At the DFT (r2SCAN) level, a (110) slab of La₃AlO₆ (space group Cmc2₁, No. 36) (remark: on (110), O next to La, H to La and O) shows a dissociation barrier of adsorbed H₂O with the functional used in this calculation of 0.10 eV. According to r2SCAN+rVV10, without spin-orbit coupling, averaged at 300 K, over all directions, Li₂CN₂ (space group I4/mmm, No. 139) has an avg. mh* of 1.28 m0.